{"compound": "ErGe₂Ni₂", "space_group": "No. 139", "system": "(100) facet, 4.0 Å film", "method": "GGA-PBEsol", "surface energy [J/m2]": 1.44}
{"compound": "Al₃NiPtRh", "space_group": "No. 99", "system": "neutral Rh vacancy, 24-atom cell", "method": "r²SCAN", "density of states within about 0.4 eV of the Fermi level [states/eV per atom]": 0.400}